* Ti2SO2 (C2): DFT-HSE06 mean atomic volume 13.0 Å^3/atom
* Ba2HfO6Pt (Fm-3m, no. 225): MS0 mean atomic volume 13.7 Å^3/atom
* CuAlSTe (I212121): PET-MAD-S 1.6 (machine-learned potential) mean atomic volume 22.5 Å^3/atom
* C3Nb2V (P4/mmm, no. 123): r²SCAN+SOC mean atomic volume 10.6 Å^3/atom